At the r2SCAN+U level, HfCoSr₂O₆ (space group P4/mmm, No. 123) shows a mean Bader charge on strontium atoms of 1.64 e, a mean Bader charge on cobalt atoms of 1.77 e, a mean Bader charge on hafnium atoms of 2.68 e and a mean Bader charge on oxygen atoms of -1.29 e.

According to r2SCAN shifted to the HSE06 gap, PdAgIO₆ (space group P3̄1c, No. 163) has a refractive index at 589 nm (E ⊥ c) of 4.12 and a c-axis refractive index at 589 nm of 3.87.

According to r2SCAN+rVV10, YBaS₂ (space group R3m, No. 160) has an Y–S nearest-neighbor distance of 2.76 angstrom and a Ba–S nearest-neighbor distance of 3.10 angstrom.

According to DFT (r2SCAN), ZnPt₅Mn₂ (space group Pbam, No. 55) has a theoretical band gap with SOC of 0.00 eV.